With HSE12+SOC, we obtain for the (110) face of Ba1 F6 Si1 (Fm-3m, No. 225) (film 6.0 angstroms in thickness) a theoretical band gap of 8.06 eV.